First-principles data

We ran DFT (r2SCAN) on a platinum interstitial in corundum (aluminum(III) oxide) (charge 0, atom: Al with 3 O at 1.73 to 1.83 Å and 1 Pt at 2.20 Å, 2.2 Å from the defect) and found that its Bader charge of Al (ground state) is 2.42 e and its change in the Bader charge of Al (from the perfect crystal) is -0.09 e.